With r²SCAN on PBEsol geometries, we obtain for Ru48Al12N40 in amorphous form (melt-quench model) (remark: some light atoms bonded to each other; not fully relaxed; a learned potential made the glass) an approximate Ru contribution to the projected density of states at the Fermi level of 91 %, an approximate Al contribution to the projected density of states at the Fermi level of 0.0 % and an approximate N contribution to the projected density of states at the Fermi level of 9 %.
Calculations on random substitution of titanium by zirconium in TiSi2 (space group Fddd, No. 70) (36% of Ti sites, equivalent to 11.9 per 100 total lattice sites) with r²SCAN on PBEsol geometries yield an approximate Ti share of the projected DOS at the Fermi level of 59 %, an approximate Si share of the projected DOS at the Fermi level of 21 % and an approximate Zr share of the projected DOS at the Fermi level of 20 %.
Calculations on random substitution of iridium by ruthenium in Ir (space group Fm-3m, No. 225) (c = 5.8/100 per lattice site) with r²SCAN on PBEsol geometries yield an approximate Ir share of the projected DOS at the Fermi level of 93 % and an approximate Ru share of the projected DOS at the Fermi level of 7 %.
Calculations on random substitution of molybdenum by copper in Mo (space group Im-3m, No. 229) (c = 6.0/100 per lattice site) with r²SCAN on PBEsol geometries yield an approximate Mo share of the projected DOS at the Fermi level of 96 % and an approximate Cu share of the projected DOS at the Fermi level of 4 %.
With r²SCAN on PBEsol geometries, we obtain for Ru50Zr50 in amorphous form (melt-quench model) (remark: a learned potential made the glass) an approximate Ru contribution to the projected density of states at the Fermi level of 68 % and an approximate Zr contribution to the projected density of states at the Fermi level of 32 %.
With r²SCAN on PBEsol geometries, we obtain for random substitution of aluminum by silicon in ScAl3 (space group Pm-3m, No. 221) (8% of Al sites, equivalent to 5.8 per 100 total lattice sites) an approximate Sc share of the projected DOS at the Fermi level of 66 %, an approximate Al share of the projected DOS at the Fermi level of 30 % and an approximate Si share of the projected DOS at the Fermi level of 5 %.
With r²SCAN on PBEsol geometries, we obtain for random substitution of copper by bromine in Cu (space group Fm-3m, No. 225) (c = 5.8/100 per lattice site) an approximate Cu share of the projected DOS at the Fermi level of 96 % and an approximate Br share of the projected DOS at the Fermi level of 4 %.
With r²SCAN on PBEsol geometries, we obtain for Ru50Ta50 in amorphous form (melt-quench model) (remark: a learned potential made the glass) an approximate Ru contribution to the projected density of states at the Fermi level of 53 % and an approximate Ta contribution to the projected density of states at the Fermi level of 47 %.
Calculations on randomly distributed Hf vacancies in Hf2Si (space group I4/mcm, No. 140) (9% of Hf sites, equivalent to 6.2 per 100 total lattice sites) with r²SCAN on PBEsol geometries (remark: not fully relaxed) yield an approximate Hf share of the projected DOS at the Fermi level of 95 % and an approximate Si share of the projected DOS at the Fermi level of 5 %.
Calculations on random substitution of tantalum by niobium in Ta (space group Im-3m, No. 229) (c = 12.0/100 per lattice site) with r²SCAN on PBEsol geometries yield an approximate Ta share of the projected DOS at the Fermi level of 89 % and an approximate Nb share of the projected DOS at the Fermi level of 11 %.
Calculations on randomly placed Cu atoms on W sites in W (space group Im-3m) (3.0 per 100 lattice sites) with r²SCAN on PBEsol geometries yield an approximate W share of the projected DOS at the Fermi level of 97 % and an approximate Cu share of the projected DOS at the Fermi level of 3 %.
Calculations on random substitution of iridium by chlorine in AlIr (space group Pm-3m, No. 221) (24% of Ir sites, equivalent to 11.8 per 100 total lattice sites) with r²SCAN on PBEsol geometries (remark: the lattice partly rebuilt itself on relaxing; a cell changed shape, which a film might not allow; not fully relaxed) yield an approximate Ir share of the projected DOS at the Fermi level of 86 %, an approximate Al share of the projected DOS at the Fermi level of 9 % and an approximate Cl share of the projected DOS at the Fermi level of 5 %.